Simulation summary

The etch step (*O)3SiF + H2O(g) → (*O)2SiF(OH) + *OH (H2O breaking the Si-O back bond) on OH-terminated a-SiO₂, 4.1 OH/nm² (one Si at the site coordinated before the step to F at 1.58 Å and O at 1.60, 1.61 and 1.64 Å, 1.45 nm² simulation cell) was studied in rev-vdW-DF2//r2SCAN+rVV10 (remark: r2SCAN+rVV10 missed its lab check on barriers; a higher saddle may lie on the way; one patch of a glass that a learned potential made; one site of one small amorphous model; the reference surface relaxed to a lower form; the surface is metastable, as it has a lower form), where its barrier height measured from the adsorbed state equals 1.20 eV, its saddle-point energy relative to the separated reactants equals 0.56 eV and its activation energy of the reverse reaction equals 1.95 eV.